r²SCAN on r²SCAN+rVV10 geometries gives a surface W atom (bonded to 10 W, and to 2 Si of the adsorbate; 0.1 Å above the adsorbate-free surface's top heavy atom) beside intact adsorbed Si2H6 on pristine tungsten (110) substrate (coverage 0.88 per nm²) (remark: partly dissociated, with a bond stretched by over 18%; at best metastable, as a reacted form is lower) an initial-state Bader charge of W (no core hole) of 0.11 e and a net Bader charge of the core-ionized tungsten atom, core-hole charge included of -0.57 e.